rutile TiO2, (110) film at +1% biaxial strain, space group Imma, the ideal rutile cell's axes a ≤ b | PBEsol (remark: the same calculation in r2SCAN+rVV10 missed its lab check; r2SCAN+rVV10 missed a lab check of how strain shifts anatase's soft mode; undoped rutile TiO2 comes out much too soft) | soft TO mode frequency for E ∥ a: 83 1/cm | soft-mode frequency (E ∥ b): 83 1/cm | frequency of the soft mode polarized along c: 21 1/cm | fractional soft-mode contribution to ε_ion along a: 0.28 | fractional soft-mode contribution to ε_ion along b: 0.28 | soft-mode share of the c-axis lattice permittivity: 0.20
amorphous In-Ga-O with In:Ga = 3:1, Ga atom (bonded to 4 O; 2.84 Å from the defect) at an O vacancy holding two H (charge +2; as one H on metal and a hydroxyl; the missing O was bonded to 1 In and 2 Ga; nearest metals In at 1.8 Å, Ga at 1.8 Å, Ga at 2.7 Å, Ga at 2.9 Å and Ga at 3.5 Å) | r2SCAN (remark: such values missed their lab check; a learned potential made the glass) | ⁷¹Ga QCC (C_Q): 11.7 MHz | electric field gradient asymmetry parameter: 0.32